First-principles data

compound  space group  case  functional  remark  result
molybdenum (Mo)  #229  S at a vacancy trap site, exposed to H<sub>2</sub>S and H<sub>2</sub> at 1 bar each, equilibrium vacancy population, compound formation suppressed  r2SCAN+rVV10 on rescaled r2SCAN geometries  not checked against measurements  log10 of the equilibrium concentration of dissolved S in atoms per host atom at 100 °C -19.5; log10 of the equilibrium concentration of dissolved S in atoms per host atom at 400 °C -11.2; log10 of the equilibrium concentration of dissolved S in atoms per host atom at 800 °C -7.2
cobalt aluminide (CoAl)  #221  S in an interstitial position (S<sub>i</sub>), S<sub>2</sub> partial pressure of 1 bar, provided no compound precipitates  RPBE on rescaled r2SCAN geometries  not checked against measurements; run without spin, though r2SCAN would give the crystal moments; the small cell strains the interstitial, raising its energy  log10 of the equilibrium concentration of dissolved S in atoms per host atom at 100 °C -68.1; log10 of the equilibrium concentration of dissolved S in atoms per host atom at 400 °C -39.8; log10 of the equilibrium concentration of dissolved S in atoms per host atom at 800 °C -26.6
palladium (Pd)  #225  S at a vacancy trap site, exposed to H<sub>2</sub>S and H<sub>2</sub> at 1 bar each, equilibrium vacancy population, compound formation suppressed  PBEsol on rescaled r2SCAN geometries  not checked against measurements; run without spin, though r2SCAN would give the crystal moments  log10 of the equilibrium concentration of dissolved S in atoms per host atom at 100 °C -2.2
copper (Cu)  #225  S at a vacancy trap site, equilibrated vacancies, P_S<sub>2</sub> = 1 bar, provided no compound phase forms  RPBE on rescaled r2SCAN geometries  not checked against measurements  log10 of the equilibrium concentration of dissolved S in atoms per host atom at 100 °C -8.8; log10 of the equilibrium concentration of dissolved S in atoms per host atom at 400 °C -6.5; log10 of the equilibrium concentration of dissolved S in atoms per host atom at 800 °C -5.4
IrAl  #221  S in an interstitial position (S<sub>i</sub>), S<sub>2</sub> partial pressure of 1 bar, provided no compound precipitates  r²SCAN  not checked against measurements; the real crystal is probably full of vacancies, unlike this ideal one; the small cell strains the interstitial, raising its energy  log10 of the equilibrium concentration of dissolved S in atoms per host atom at 100 °C -90.0; log10 of the equilibrium concentration of dissolved S in atoms per host atom at 400 °C -51.8; log10 of the equilibrium concentration of dissolved S in atoms per host atom at 800 °C -34.1
nickel monoaluminide (NiAl)  #221  S in an interstitial position (S<sub>i</sub>), p(H<sub>2</sub>S) = p(H<sub>2</sub>) = 1 bar, assuming no compound formation  r²SCAN  not checked against measurements  log10 of the equilibrium concentration of dissolved S in atoms per host atom at 100 °C -61.6; log10 of the equilibrium concentration of dissolved S in atoms per host atom at 400 °C -34.9; log10 of the equilibrium concentration of dissolved S in atoms per host atom at 800 °C -22.4
W  Im-3m  S trapped at a vacancy, vacancies in equilibrium, under 1 bar of S2, if no compound forms  r2SCAN+rVV10 on rescaled r2SCAN geometries  not checked against measurements  log10 of the equilibrium concentration of dissolved S in atoms per host atom at 100 °C -29.3; log10 of the equilibrium concentration of dissolved S in atoms per host atom at 400 °C -17.8; log10 of the equilibrium concentration of dissolved S in atoms per host atom at 800 °C -12.4
titanium mononitride (TiN)  #225  S in an interstitial position (S<sub>i</sub>), S on the N site with the host atom pushed off it, p(H<sub>2</sub>S) = p(H<sub>2</sub>) = 1 bar, assuming no compound formation  PBEsol on rescaled r2SCAN geometries  not checked against measurements; the small cell strains the interstitial, raising its energy  log10 of the equilibrium concentration of dissolved S in atoms per host atom at 100 °C -102.2; log10 of the equilibrium concentration of dissolved S in atoms per host atom at 400 °C -57.6; log10 of the equilibrium concentration of dissolved S in atoms per host atom at 800 °C -36.8
rhodium metal (Rh)  #225  S in an interstitial position (S<sub>i</sub>), S<sub>2</sub> partial pressure of 1 bar, provided no compound precipitates  PBEsol on rescaled r2SCAN geometries  not checked against measurements  log10 of the equilibrium concentration of dissolved S in atoms per host atom at 100 °C -22.1; log10 of the equilibrium concentration of dissolved S in atoms per host atom at 400 °C -14.6; log10 of the equilibrium concentration of dissolved S in atoms per host atom at 800 °C -11.1
nickel monosilicide (NiSi)  #62  S in an interstitial position (S<sub>i</sub>), S on the Ni site with the host atom pushed off it, p(H<sub>2</sub>S) = p(H<sub>2</sub>) = 1 bar, assuming no compound formation  RPBE on rescaled r2SCAN geometries  not checked against measurements  log10 of the equilibrium concentration of dissolved S in atoms per host atom at 100 °C -52.2; log10 of the equilibrium concentration of dissolved S in atoms per host atom at 400 °C -30.2; log10 of the equilibrium concentration of dissolved S in atoms per host atom at 800 °C -19.8
Ir  Fm-3m  interstitial S, under 1 bar each of H2S and H2, if no compound forms  PBEsol on rescaled r2SCAN geometries  not checked against measurements; the small cell strains the interstitial, raising its energy  log10 of the equilibrium concentration of dissolved S in atoms per host atom at 100 °C -72.9; log10 of the equilibrium concentration of dissolved S in atoms per host atom at 400 °C -41.8; log10 of the equilibrium concentration of dissolved S in atoms per host atom at 800 °C -27.3